rhombohedral WVTi3C5 [R3m, No. 160], neutral C-site vacancy (site 1 of 5), 40-atom simulation cell by DFT (r2SCAN) => average DOS within approximately ±0.4 eV of the Fermi level 0.334 states/eV per atom
MgMnAu14 [P4/mmm] by r²SCAN-L => average DOS within approximately ±0.4 eV of the Fermi level 0.329 states/eV per atom, spin polarization near the Fermi level -12.29 %, largest local spin magnetic moment μ_spin 4.222 μ_B
cubic PtRhV6 [Pm-3, No. 200] by MS1 => average DOS within approximately ±0.4 eV of the Fermi level 1.001 states/eV per atom
hexagonal ZnHf5Sb3 [P63/mcm, No. 193], neutral Hf-site vacancy (7-fold site), 36-atom simulation cell by optPBE-vdW => average DOS within approximately ±0.4 eV of the Fermi level 0.518 states/eV per atom
Ba2AuSe [Cmcm] by DFT (r2SCAN) => average DOS within approximately ±0.4 eV of the Fermi level 0.576 states/eV per atom
Zr2VFe3 [R-3m], Sc substituting for Zr, 1 in 8 by DFT (PBEsol) => average DOS within approximately ±0.4 eV of the Fermi level 0.997 states/eV per atom, spin polarization near the Fermi level -20.50 %, net magnetic moment of the simulation cell (spin only) 7.443 μ_B, largest local spin magnetic moment μ_spin 0.982 μ_B
Sr3Ca4 [I4/mmm], neutral Sr vacancy (next to 6 Ca and 8 Sr), 35-atom cell by r²SCAN+rVV10 => average DOS within approximately ±0.4 eV of the Fermi level 1.306 states/eV per atom
V2SnO6 [P-31m], neutral Sn interstitial, 27-atom cell by AM05 => average DOS within approximately ±0.4 eV of the Fermi level 0.498 states/eV per atom, spin polarization near the Fermi level 32.40 %
HfTi2VN4 [P4mm], Sn substituting for Ti (site 1 of 2), 1 in 8 by DFT (PBEsol) => average DOS within approximately ±0.4 eV of the Fermi level 0.529 states/eV per atom, spin polarization near the Fermi level 13.88 %, net magnetic moment of the simulation cell (spin only) 2.363 μ_B, largest local spin magnetic moment μ_spin 0.497 μ_B
tetragonal PdRh4V5 [P4/mmm, No. 123], Rh-site Ni (site 1 of 2), 25% Ni doping by TPSS => average DOS within approximately ±0.4 eV of the Fermi level 1.085 states/eV per atom
monoclinic Sc6BSe5 [C2/m, No. 12], Se-site S (site 3 of 3), sublattice concentration 1/15 by DFT (PBEsol) => average DOS within approximately ±0.4 eV of the Fermi level 0.416 states/eV per atom
trigonal Al3Cu8Ru [P3m1, No. 156], neutral Al-site vacancy (next to 5 Cu and 3 Ru), 48-atom simulation cell by r²SCAN+SOC => average DOS within approximately ±0.4 eV of the Fermi level 0.378 states/eV per atom
Nb2WMoSi8 [Cmm2] by WC => average DOS within approximately ±0.4 eV of the Fermi level 0.266 states/eV per atom
trigonal InPdCa [P31m, No. 157] by DFT-LDA => average DOS within approximately ±0.4 eV of the Fermi level 0.504 states/eV per atom
orthorhombic SnGa4Zn3Ca2 [C222, No. 21] by BEEF-vdW => average DOS within approximately ±0.4 eV of the Fermi level 0.261 states/eV per atom
GaCr2C MAX phase, Ga-site Zr, 25% Zr doping by DFT (PBEsol) => average DOS within approximately ±0.4 eV of the Fermi level 0.906 states/eV per atom